SiO2(0001) face of α-quartz with a geminal silanol density of 9.7 per nm², reaction O-H* + InMe3 → O-InMe2* + CH4 (first ligand exchange), surface cell area 1.44 nm²; r²SCAN+rVV10; Bader charge of the reacting H atom at the transition state 0.54 e; Bader charge of the reacting In atom at the transition state 1.35 e; Bader charge of the reacting C atom at the transition state -0.46 e